First-principles data

Within r2SCAN, N at the Σ3 (112)[1-10] symmetric tilt grain boundary in bcc Ta (one solute atom per 0.80 nm²) (remark: not checked against measurements; the host has moments that may be an artifact) is found to have a free-surface segregation energy, ΔE_seg^FS, relative to interstitial solute in bulk Ta, for the lowest-energy site on either fracture surface (negative = segregation favored) of -0.32 eV.